DFT results

According to PBE0-D3(BJ)/SMD//B3LYP-D4, the aqueous reaction Si(NH₂)F₂-N(SiH₃)₂ + HF + H₃PO₄ (Si–N cleavage, silicon nitride cluster model) (associative route in 1 M pre-associated etchant with 3 extra explicit solvent waters) (remark: this method missed its lab check; a structure keeps a stray imaginary mode) has a G(INT2, adduct) − G(separated reactants) at 25 °C of -38.0 kJ mol⁻¹.

At the ωB97M-V/SMD//B3LYP-D4 level, the aqueous cleavage of the Si-O bond of SiH3-OH by HF (3 further explicit waters, etchant at 1 mol/L, associative path) (remark: this method missed its lab check) shows a G(INT2, adduct) − G(separated reactants) at 25 °C of 5.0 kJ mol⁻¹ and a G_rel of the product complex (25 °C, reference: infinitely separated reactants) of 11.0 kJ mol⁻¹.